compound	system	theory	remark	average ICOHP between an added H atom in an fcc hollow and its 3 bonded Pd neighbors [eV]	avg. H-Pd ICOBI bond order (fcc hollow, added H bonded to 3 Pd)
H/Pd(111) with 11.4 H atoms nm⁻² adsorbed on the originally clean surface	0.79 nm² supercell	r2SCAN+rVV10	from a provisional projection; r2SCAN+rVV10's magnetism here may be an artefact	-1.68	0.24